First-principles data

## gaseous Bi(NH2)2, name: diamidobismuth
G0W0@ωB97X-D3(BJ)//ωB97X-D3(BJ) results
remark: not checked against measurements
binding energy of occupied level 7 (counted from the highest, with levels of like energy grouped): 11.7 eV
binding energy of occupied level 8 (counted from the highest, with levels of like energy grouped): 12.3 eV
binding energy of occupied level 9 (counted from the highest, with levels of like energy grouped): 15.7 eV
binding energy of occupied level 10 (counted from the highest, with levels of like energy grouped): 16.0 eV
binding energy of occupied level 11 (counted from the highest, with levels of like energy grouped): 17.8 eV
binding energy of occupied level 12 (counted from the highest, with levels of like energy grouped): 18.5 eV

## reaction NH* + O* → OH* + N* on Al-terminated D023-ZrAl3(110)
rev-vdW-DF2 results
remark: this method missed its lab check
activation barrier from the separately adsorbed reactants: 1.37 eV

## a-In-Zn-O (cation ratio In:Zn = 2:1), O atom (of a hydroxyl; neighbours In at 2.25 Å (which has 6 O), In at 2.26 Å (5 O), In at 2.39 Å (6 O); H at 0.988 Å; 0.99 Å from the defect) at interstitial H (charge -1; as a hydroxyl; nearest metals In at 2.6 Å, In at 2.8 Å, In at 2.8 Å, In at 2.8 Å and In at 3.2 Å)
r2SCAN meta-GGA results
remark: such values missed their lab check; a learned potential made the glass; it may ionize in a larger cell; metals trap two of the electrons, and in HSE06 such forms are almost never as stable as charge +1; includes a lasting rearrangement of the glass
quadrupole coupling C_Q of ¹⁷O: -4.32 MHz
field-gradient asymmetry η: 0.36

## H3O⁺-assisted aqueous hydrolysis of the Y-O bond in the Y silicate cluster Y(OH)2(H2O)-OSi(OH)3, reactants plus 3 explicit H2O, etchant conc. 1 M, hydrolysis route
PBE0-D3(BJ)/SMD//B3LYP-D4 results
remark: this method missed its lab check; the metal has fewer neighbors than in many solids, so may react far more easily than its film; the metal may hold too few waters; ωB97M-V's barriers on metals are below measured ones; forms with a further bridge, which can be much lower, were left out
Gibbs energy barrier at 25 °C (largest rise from the reactants or any minimum reached first): 40.6 kJ/mol
log10 of the Eyring rate per bond in s⁻¹ (25 °C, 1 mol/L of etchant): 5.7

## the reaction W(CH3C(CH2)(CH3)N)((CH3)3CN)(N(CH3)2)2* → W((CH3)3CN)(N(CH3)2)2* + CH3C(CH2)(CH3)N* on W(110)
optB88-vdW//rev-vdW-DF2 results
remark: the same calculation in rev-vdW-DF2 missed its lab check; the barrier may be far too high, as the top wasn't joined to the reactant; no saddle, as the path falls straight to the products
energy of the proposed path's top above the adsorbed reactant: 0.81 eV

## zinc-blende gallium arsenide, Mg_Ga–H_i pair, charge -1, spin 1/2, about Cs symmetry, nucleus: Ga with 4 As at 2.41 to 2.47 Å, 4.86 Å from the atom with the most spin
DD-PBE0 on HSE06 geometries results
remark: this charge is never the stable one; not fully relaxed; the isotropic part lacks core polarization
isotropic ⁶⁹Ga hyperfine coupling a: 210 MHz
axial ⁶⁹Ga hyperfine coupling b (A∥ = a + 2b): 4.71 MHz

## BF3/fluorinated rutile-SnO2(110) (F_t 4.7 nm⁻², F_br 4.7 nm⁻²), 0.78 intact molecules per nm²
RPBE-D3//r²SCAN+rVV10 results
remark: not checked against measurements; depends on the slab's thickness
adsorption energy (negative if bound): -0.18 eV

## amorphous-phase InGaZnO4, reaction In-O + H2S → In-SH + H-O of one molecule with one In-O bond, one representative bond of length 2.19 Å between the attacked In (bound to 6 O) and the departing O (bound to 4 In, at 108°, 112° and 139° to the bond)
r²SCAN+rVV10 results
remark: a learned potential made the glass; other bonds change too; the attacked bond doesn't fully break
zero-point correction to the transition-state energy (relative to the free gas and the empty glass): 0.10 eV
zero-point correction to the reaction energy (from the free gas and the empty glass): 0.18 eV

## orthorhombic (Pca2_1) Hf0.5Zr0.5O2(001) ferroelectric capacitor with Mo(110) electrodes at zero bias, N = 8 cation planes, ordered solid solution, bcc Mo coherently strained to the film, abrupt single-domain slab, polarization measured from cubic Fm-3m fluorite, P along bottom→top, one O atom inserted between cation planes 2 and 3 from the bottom, one O per 79 Å² in-plane, neutral cell, planes indexed from the interface the polarization points away from
r²SCAN+rVV10 results
remark: not checked against measurements
density of states at the Fermi level in cation plane 1: 0.099 per eV per cation
density of states at the Fermi level in cation plane 2: 0.0063 per eV per cation
density of states at the Fermi level in cation plane 3: 0.00050 per eV per cation
density of states at the Fermi level in cation plane 4: 7.2e-05 per eV per cation
density of states at the Fermi level in cation plane 5: 5.8e-05 per eV per cation
density of states at the Fermi level in cation plane 6: 0.00071 per eV per cation

## diamond cubic Si in Fd-3m, N on Si's site next to S on Si's site, charge 0, spin 1/2, about C3v symmetry, nucleus: Si with 4 Si at 2.36 to 2.37 Å, 5.92 Å from the atom with the most spin, mean of 6 alike
PBEsol on HSE06 geometries results
remark: the cell is far too small for this state; sensitive to the k-mesh
net spin on the atom (in its Voronoi cell): 0.007 electrons

## 6-cation-layer unsupported (101) slab of anatase TiO2 (space group I41/amd), p(2×1), clean surfaces, 2 Nd on Ti sites plus 1 O vacancy per 39 Å², dopants one cation layer below the surface
r²SCAN+rVV10 results
remark: not checked against measurements; includes a move of the O vacancy to the surface
mean change on doping in the bond vectors of cation layer 1 (counted from the face near the dopants): 0.15 Å
mean change on doping in the bond vectors of cation layer 2 (counted from the face near the dopants): 1.12 Å
mean change on doping in the bond vectors of cation layer 3 (counted from the face near the dopants): 0.28 Å
mean change on doping in the bond vectors of cation layer 4 (counted from the face near the dopants): 0.08 Å
mean change on doping in the bond vectors of cation layer 5 (counted from the face near the dopants): 0.03 Å
mean change on doping in the bond vectors of cation layer 6 (counted from the face near the dopants): 0.01 Å

## TaN in P-6m2, free-standing 1.3 nm thick (0001) film, 9 atomic layers, both faces Ta-terminated, with 6.7 O atoms/nm² adsorbed in an ordered layer on the top face, 300 K, current along [11-20]
RPBE on rescaled r²SCAN geometries results
remark: not checked against measurements; a slightly lower magnetic state may exist
ballistic conductance per width (Fermi level shifted by -0.2 eV): 8.91 G₀/nm
ballistic conductance per width (Fermi level shifted by -0.1 eV): 8.81 G₀/nm
ballistic conductance per width (Fermi level shifted by +0.1 eV): 6.55 G₀/nm
ballistic conductance per width (Fermi level shifted by +0.2 eV): 5.25 G₀/nm

## bixbyite yttrium oxide, Sc_Y, Y site with 6 O ligands, mean bond length 2.28 Å, net spin moment 0 μB when the charge is 0 and 1 μB when it is -1
HSE06 hybrid DFT results
remark: the host itself traps this carrier about as well
transition level above valence band (0/-1): 5.42 eV
transition level below conduction band (0/-1): 0.24 eV

## hexagonal boron nitride, Al_B–Al_B pair, at the measured lattice, charge +1, spin 1/2, about C2 symmetry, nucleus: B with 3 N at 1.42 to 1.47 Å, 2.88 Å from the atom with the most spin, mean of 2 alike
HSE06 hybrid DFT results
remark: in a test radical the isotropic part was over 25% off the all-electron value
principal ¹¹B hyperfine value (smallest in size): -2.90 MHz
principal ¹¹B hyperfine value (middle in size): -4.60 MHz
principal ¹¹B hyperfine value (largest in size): -5.10 MHz
core-polarization part of the isotropic ¹¹B hyperfine coupling: -0.09 MHz

## hexagonal gallium nitride, Cr_Ga, neutral defect with 3 unpaired electrons, concentration 1 × 10²⁰ cm⁻³, directionally averaged
PBEsol (partly with r²SCAN force constants) + T-matrix and Boltzmann transport results
remark: the same calculation in r2SCAN missed its lab check; leaves out scattering by the defect's spin or reorientation; from a small supercell, whose images affect the defect strongly; the force constants are rough; sensitive to a small gap between the defect's levels
lattice thermal conductivity at 200 K: 134 W/(m K)
lattice thermal conductivity at 400 K: 83.9 W/(m K)
lattice thermal conductivity at 600 K: 61.2 W/(m K)

## deprotonation of [Sr(C2O4)(H2O)6] to [Sr(C2O4)(OH)(H2O)5]⁻ and H⁺ in aqueous solution, ligand, in any protonation state: oxalate
ωB97M-V/SMD//B3LYP-D4 with no outer waters and a literature proton hydration energy results
remark: this method missed its lab check; the method's mean absolute error on like measurements is 4.1 log units
pKa at 25 °C: 15.8
standard Gibbs energy of reaction at 25 °C: 90.4 kJ/mol

## clean (110) surface of InP, C atom (bonded to 3 H and N; one of 4 alike) of intact adsorbed SiMe2(NMe2)2, surface coverage 0.68 nm⁻²
r²SCAN ΔSCF on r²SCAN+rVV10 geometries results
remark: its lab check passed, but had no case like this
core-level C 1s binding energy (from the vacuum level of the adsorbate-free surface, calibrated to one measured line): 290.89 eV

## bare rutile TiO2(110), ordered monolayer of the carboxylic acid C5H10O2 (R-COOH → RCOO* + H*, R = butyl, H* on a surface anion)
BEEF-vdW on rev-vdW-DF2 geometries results
remark: not checked against measurements; sensitive to the slab's thickness; a small difference, which magnifies errors; at one density or more, not every molecule is bonded to the surface; at one density or more, protons moved, so the layer isn't quite the equation's product
reaction energy per added molecule (on going from 3.49 to 5.23 per nm², negative if favourable): -0.7 eV

## bulk diffusion of Ru in fcc Rh
r2SCAN meta-GGA results
remark: this method missed its lab check; not relaxed in its magnetic state
migration barrier of the pair of substitutional Ru and a vacancy on Rh sites: 2.12 eV

## ZrC (zirconium carbide) in Fm-3m, No. 225, vacancy-mediated migration of Cd, C-site species + V_C pair, chemical-potential range cut off by elemental precipitation or spontaneous vacancies, stability against other compounds not imposed
r2SCAN meta-GGA results
remark: this method missed its lab check; diffusion in real samples may be far faster
activation energy of diffusion with equilibrium vacancies (Zr-rich): 3.27 eV
activation energy of diffusion with equilibrium vacancies (C-rich): 4.41 eV

## a-In-Ga-O (cation ratio In:Ga = 1:1), O atom (neighbours Ga at 2.09 Å (which has 5 O), In at 2.13 Å (5 O), In at 2.25 Å (5 O), In at 2.51 Å (6 O)), quenched structure 8, no defects, broadening of 1 eV, energy axis shifted so the ZnO peak matches experiment
LAK with a full core hole on r²SCAN geometries results
remark: not checked against measurements; a learned potential made the glass
peak cross-section of the O K-edge absorption (1st of 2 peaks): 0.99 Mb
peak cross-section of the O K-edge absorption (2nd of 2 peaks): 0.61 Mb

## beta-gallium oxide, Li_Ga–V_O pair, charge +1, spin 1/2, on the Ga site with 4 O at a mean 1.84 Å and the O site with 3 Ga at a mean 1.91 Å, about C1 symmetry, nucleus: O with 3 Ga at 1.86 to 1.90 Å, 2.9 Å from the atom with the most spin
DD-PBE0 on HSE06 geometries results
isotropic ¹⁷O hyperfine coupling a: -4.13 MHz
axial ¹⁷O hyperfine coupling b (A∥ = a + 2b): -4.86 MHz
quadrupole coupling eQVzz/h of ¹⁷O: 6.12 MHz
net spin on the atom (in its Voronoi cell): 0.024 electrons

## alpha-quartz silica, S_O–V_O pair, defect charge -1, electron spin 1/2, point symmetry ~C1
r²SCAN on HSE06 geometries results
remark: a lower, rearranged state exists
net spin on all the O atoms: 0.30 electrons
net spin on all the S atoms: 0.03 electrons
net spin on all the Si atoms: 0.67 electrons

## amorphous 5:1:3 indium-gallium-zinc oxide, O atom (bonded to 3 In and 1 Zn; 3.10 Å from the defect) at an O vacancy holding one H (charge -1; as H on metal; the missing O was bonded to 2 In, 1 Ga and 1 Zn; nearest metals Ga at 1.8 Å, In at 2.1 Å, In at 2.2 Å, Zn at 2.2 Å and In at 3.5 Å)
r2SCAN meta-GGA results
remark: not checked against measurements; a learned potential made the glass; it may ionize in a larger cell; metals trap two of the electrons, and in HSE06 such forms are almost never as stable as charge +1; without the cell's charged background, about 0.2 eV higher per unit of positive charge; with the core hole its sign may differ
initial-state O 1s binding-energy shift (relative to its element's mean in the defect-free film): -0.29 eV
initial-state O 1s binding-energy shift (relative to the same atom without the defect): -0.21 eV